crystal & system & theory & mean Born effective charge of Ge [e] & mean Born effective charge of Zr [e] & mean Born effective charge of O [e] \\
\hline
tetragonal (P42/nmc) ZrO2 with Ge on 6.25% of the cation sites & clamped to the polar phase's (001) plane at -3% biaxial strain, in its own lowest orientation, one quasi-random Zr30Ge2O64 cell & r2SCAN+rVV10 & 4.00 & 5.40 & -2.66 \\